Simulation summary

At the r2SCAN+rVV10 level, one CO2 molecule in amorphous GeSe2 network (at the TS, bottleneck of one cell, d(center–nearest atom) = 2.28 Å in the unperturbed host, guest–host d_min = 3.00 Å for O···Se) (remark: a learned potential made the glass) shows a guest harm. vib. freq. (highest, glass fixed) of 2390 cm^-1, a 2nd highest harmonic vibrational wavenumber of the guest in the rigid glass of 1350 cm^-1, a 3rd highest guest harmonic frequency in the frozen-host approximation of 590 cm^-1, a 4th highest guest harmonic frequency in the frozen-host approximation of 570 cm^-1, a 5th highest guest harmonic frequency in the frozen-host approximation of 210 cm^-1 and a 6th highest guest harmonic frequency in the frozen-host approximation of 140 cm^-1.
At the r2SCAN+rVV10 level, one He atom in amorphous MgAl2O4 (at one cell's bottleneck, in a ring of 3 Al, 1 Mg and 4 O atoms, centred 1.68 Å from the nearest atom of the undisturbed glass, closest contact He to Al 1.93 Å, at the transition state) (remark: a learned potential made the glass) shows a guest harm. vib. freq. (highest, glass fixed) of 830 cm^-1 and a 2nd highest harmonic vibrational wavenumber of the guest in the rigid glass of 580 cm^-1.
According to r2SCAN+rVV10, one triplet O2 molecule in amorphous Y2O3 (at one cell's lowest site, centred 1.37 Å from the nearest atom of the undisturbed glass, closest contact O to O 2.54 Å, at rest) (remark: a learned potential made the glass; bonds of the glass change; the search can miss sites where the gas takes an electron or reacts; counted from a lower form of the glass; the gas is partly an ion, which semilocal DFT favours; some of the gas's spin passes to the glass) has a guest harm. vib. freq. (highest, glass fixed) of 1260 cm^-1, a 2nd highest harmonic vibrational wavenumber of the guest in the rigid glass of 270 cm^-1, a 3rd highest guest harmonic frequency in the frozen-host approximation of 240 cm^-1, a 4th highest guest harmonic frequency in the frozen-host approximation of 200 cm^-1, a 5th highest guest harmonic frequency in the frozen-host approximation of 150 cm^-1 and a 6th highest guest harmonic frequency in the frozen-host approximation of 90 cm^-1.
According to r2SCAN+rVV10, one Ne atom in amorphous TiSi2O6 network (at one cell's bottleneck, in a ring of 3 Ti, 3 Si and 6 O atoms, centred 2.17 Å from the nearest atom of the undisturbed glass, closest contact Ne to O 2.45 Å, at the transition state) (remark: a learned potential made the glass) has a guest harm. vib. freq. (highest, glass fixed) of 250 cm^-1 and a 2nd highest harmonic vibrational wavenumber of the guest in the rigid glass of 210 cm^-1.
According to r2SCAN+rVV10, one H2O molecule in borosilicate glass with four B to 15 Si (modelled as Si30B8O72) (at one cell's lowest site, centred 2.08 Å from the nearest atom of the undisturbed glass, closest contact O to B 1.71 Å, at rest) (remark: the glass is a bond-switching model) has a guest harm. vib. freq. (highest, glass fixed) of 3640 cm^-1, a 2nd highest harmonic vibrational wavenumber of the guest in the rigid glass of 3530 cm^-1, a 3rd highest guest harmonic frequency in the frozen-host approximation of 1590 cm^-1, a 4th highest guest harmonic frequency in the frozen-host approximation of 890 cm^-1, a 5th highest guest harmonic frequency in the frozen-host approximation of 770 cm^-1 and a 6th highest guest harmonic frequency in the frozen-host approximation of 460 cm^-1.
At the r2SCAN+rVV10 level, one He atom in amorphous La2Si2O7 network (at one cell's bottleneck, in a ring of 3 La, 1 Si and 4 O atoms, centred 1.54 Å from the nearest atom of the undisturbed glass, closest contact He to O 2.30 Å, at the transition state) (remark: a learned potential made the glass; bonds of the glass change) shows a guest harm. vib. freq. (highest, glass fixed) of 670 cm^-1 and a 2nd highest harmonic vibrational wavenumber of the guest in the rigid glass of 330 cm^-1.
At the r2SCAN+rVV10 level, one CO2 molecule in amorphous GeS2 network (lowest-energy interstitial site of one cell, centre 3.14 Å from the nearest pristine host atom, shortest contact with the host O···S 3.13 Å, static configuration) (remark: a learned potential made the glass) shows a 7th highest guest harmonic frequency in the frozen-host approximation of 60 cm^-1, a 8th highest guest harmonic frequency in the frozen-host approximation of 50 cm^-1 and a 9th highest guest harmonic frequency in the frozen-host approximation of 40 cm^-1.